crystal  symmetry  method  average volume per atom [Å³/atom]
Ti3RuZn4  No. 123  DFT-HSE06  15.2
MoCoRh5Al  No. 47  PET-OMat-S (machine-learned potential)  13.7
ordered Ba2Al0.5Ga0.5Te4  No. 6  HISS  37.0
CsAuF5  No. 12  HISS  19.4